Calculated properties

Calculations on tetragonal Sr4InO5 (I4) with r2SCAN yield an elastic shear modulus of 46 GPa and an E of 118 GPa.
With r2SCAN+rVV10, we obtain for orthorhombic ScWOs (Cmcm) an elastic shear modulus of 76 GPa and an E of 204 GPa.
Calculations on Co2Pd (I4/mmm) with r2SCAN yield an elastic shear modulus of 89 GPa and an E of 230 GPa.
Calculations on cubic Fe17Ni12 (I-43m) with r2SCAN yield an elastic shear modulus of 62 GPa and an E of 168 GPa.
With r2SCAN, we obtain for double perovskite Sr2SmSbO6 an elastic shear modulus of 72 GPa and an E of 184 GPa.
With r2SCAN+rVV10, we obtain for trigonal Mg2Ga2Se2S3 (P-3m1) an elastic shear modulus of 25 GPa and an E of 62 GPa.
Calculations on orthorhombic PbGa4O7 (Pmn2_1) with r2SCAN yield an elastic shear modulus of 21 GPa and an E of 53 GPa.
With r2SCAN+rVV10, we obtain for cubic Zr6Ni23 (Fm-3m) an elastic shear modulus of 88 GPa and an E of 230 GPa.
Calculations on tetragonal TmAgTe2 (P-42_1m) with r2SCAN yield an elastic shear modulus of 24 GPa and an E of 61 GPa.
Calculations on MnFeNb4O12 (P21212) with r2SCAN+U yield an elastic shear modulus of 60 GPa and an E of 159 GPa.
Calculations on rhombohedral Sn16PoS31 (R3m) with r2SCAN yield an elastic shear modulus of 29 GPa and an E of 71 GPa.
With r2SCAN, we obtain for L-SbOF an elastic shear modulus of 17 GPa and an E of 42 GPa.